r2SCAN+rVV10 run on H-covered Si(001)-2×1, reaction SnCl4(g) + H* → SnCl3* + HCl(g) (exchange with a surface group; the two bonds swap partners) at a surface Ge atom next to Ge, 2.36 nm² cell finished: zero-point energy correction to the adsorption energy before reaction = 0.01 eV
r2SCAN+rVV10 run on hydrogen-terminated Si(001)-2×1 surface, in-plane strain +3.0% (positive = tensile), reaction BH3(g) + H* → BH2* + H2(g) (exchange with a surface group; the two bonds swap partners) at a surface Si atom, 2.51 nm² slab cell finished: zero-point energy correction to the adsorption energy before reaction = 0.12 eV, zero-point vibrational contribution to the energy of reaction, from isolated reactants to isolated products = -0.08 eV
r2SCAN+rVV10 run on stepped 4H-SiC(0001) surface with bilayer steps, H-terminated except at the reaction site, reaction SiHCl3(g) → SiCl3* + H* (dissociative adsorption) at two neighbouring atoms of a step's edge (bare C and bare C), 2.62 nm² slab cell finished: zero-point energy correction to the adsorption energy before reaction = 0.01 eV, ΔZPE of reaction (separated reactants → product) = 0.13 eV
r2SCAN+rVV10 run on α-cristobalite SiO2(101) with 4.9 single silanols per nm², etch step (*O)3Sn(OH) + HCl(g) → (*O)3SnCl + H2O(g) (HCl replacing OH; Sn in place of the reacting Si atom), 1.63 nm² cell finished: ZPE correction to the reactant adsorption energy = 0.06 eV, vibrational zero-point energy of the separated products relative to that of the separated reactants = 0.05 eV